First-principles data

PET-OMat-S (machine-learned potential) run on MoW₂Ta (space group C2/c) finished: formation energy from the elements = -0.08 eV/atom
DFT (r2SCAN) run on Zr₄CN₃ (space group C2/m) finished: formation energy from the elements = -1.65 eV/atom
PBE+D3(BJ) run on α-gallium germanium telluride finished: formation energy from the elements = -0.21 eV/atom
DFT (r2SCAN) run on NbMoS4 (space group Pmn21) finished: formation energy from the elements = -0.83 eV/atom
DFT (PBEsol) run on lanthanum monoxide (space group Fm3̄m) finished: formation energy from the elements = -2.96 eV/atom
DFT (PBEsol) run on sillimanite (Al2SiO5) (space group Pnma) finished: formation energy from the elements = -3.04 eV/atom [experiment: formation enthalpy = -2587.8 kJ/mol (sillimanite, 298 K)]
rVV10 run on Zr5AlSn3 (space group P63/mcm) (remark: doubtful: it includes the strain energy of another functional's geometry) finished: formation energy from the elements = -0.55 eV/atom
DFT (PBE) run on GaTiO₃ (space group R3c) (remark: doubtful: it includes the strain energy of another functional's geometry) finished: formation energy from the elements = -2.22 eV/atom
DFT (r2SCAN) run on ZrTaMo2Si8 (space group C222) finished: formation energy from the elements = -0.39 eV/atom
DFT (PBEsol) run on ScCoSn (space group Fmmm) finished: formation energy from the elements = -0.30 eV/atom
DFT (r2SCAN) run on Mg₂CaS₃O₁₂ (space group P6₃/m) finished: formation energy from the elements = -2.26 eV/atom
PET-MAD-S 1.6 (machine-learned potential) run on InGa4P5 (space group Cm) finished: formation energy from the elements = -0.48 eV/atom